Calculated properties

Crystal, Method, Computed bandgap energy [eV]
cubic perovskite BaRuO₃, DFT-HSE06, 0.00